First-principles data

Ba4Ca3Mg (P4/mmm), neutral H_i center, 32-atom cell, from the pure elements / PBEsol / E_f: -0.8 eV